DFT results

Task: estimate the PBEsol result for CdPbSSe (space group I-4m2) (remark: doubtful: the cell and its end members may not have kept one structure).
Answer: mixing energy relative to Pb2SSe and Cd2SSe in the P4/mmm structure 25.54 meV per atom